Simulation summary

DFT (r2SCAN) predicts that InZn7Mg6Te7Se7 (10-11) (R3, rhombohedral) (remark: may be polar) has a surface energy of 0.49 J/m2.

DFT (r2SCAN) predicts that the (0001) surface of InHf2SbS6 (P-31m) has a surface energy of 0.05 J/m2.

r2SCAN+rVV10 predicts that a (013)-oriented surface of potassium copper niobium selenide (K2CuNbSe4) (Fddd, orthorhombic) has a surface energy of 0.28 J/m2.

DFT (r2SCAN) gives a (30-31)-oriented surface of Ni-Zn-Ga compound Ni3ZnGa2 (P6/mmm, hexagonal) (non-spin-polarized) a surface energy of 1.67 J/m2.

DFT (r2SCAN) gives ordered Ge0.75Si0.25 (10-13) (P3m1, trigonal) (remark: may be polar) a surface energy of 1.30 J/m2.

DFT (r2SCAN) predicts that a (310)-oriented surface of Mg-Cu-Zn compound Mg2CuZn3 (P4_332, cubic) has a surface energy of 1.23 J/m2.

DFT (r2SCAN) predicts that a (10-10)-oriented surface of strontium cobalt tantalum oxide (Sr2CoTaO6) (P-62c, hexagonal) (non-spin-polarized) (remark: may be polar) has a surface energy of 1.87 J/m2.

DFT (r2SCAN) gives the (10-14) surface of Ni4ZnGa6Ge2 (R-3m) (no spin) a surface energy of 1.04 J/m2.